Computed values

| Formula | Case | Method | Remark | Result |
|---|---|---|---|---|
| vacuum-separated ZrO2 (100) slab containing 6 cation planes and constructed from the non-centrosymmetric orthorhombic structure (space group Pca2_1) | polar axis along c, 1 HF adsorbed on each surface per 26 Å² cell | one-shot HSE06 on r2SCAN+rVV10 orbitals and geometries | not checked against measurements; sensitive to the arrangement of H; the k-mesh can miss a band edge | ionization energy averaged over both surfaces 8.76 eV; electron affinity averaged over both surfaces 3.04 eV; calculated energy band gap (counting any surface states) 5.72 eV |
| freestanding Hf0.5Zr0.5O2 membrane with (100) faces and 7 cation layers, derived from the antipolar orthorhombic Pbca polymorph | pristine surface, alternating planes of hafnium and zirconium, indexed using lattice parameters 10.0, 5.2 and 5.1 Å | r2SCAN+rVV10 | not checked against measurements; the k-mesh can miss a band edge | higher of the two faces' vacuum levels minus the valence band edge energy 7.45 eV; ionization energy (IE) on the side with the lower vacuum energy 7.32 eV; electron affinity (E_vac − EC), higher-E_vac face 3.51 eV; electron affinity (EA) on the lower-vacuum-level side 3.37 eV; calculated energy band gap (counting any surface states) 3.95 eV |
| substrate-free HfO2 film 8 cation layers thick, cut parallel to the (100) plane of the tetragonal P42/nmc crystal | 3.6 × 3.6 × 5.2 Å cell setting, surface peroxide formed by adding 1 O per face per 37 Å² cell | r2SCAN+rVV10 | the same calculation in HSE06 missed its lab check; it may have no barrier to the lower form; only metastable; the k-mesh can miss a band edge | IE from the bulk valence band edge (two-face mean) 7.07 eV |